Calculated properties

r2SCAN+rVV10 gives strontium oxide (001) (rock salt type) with a palladium(111) overlayer a spacing of 2.53 Å.
r2SCAN+rVV10 gives yttrium tantalate (−111) (M′-fergusonite type) with a copper(001) overlayer a spacing of 1.66 Å.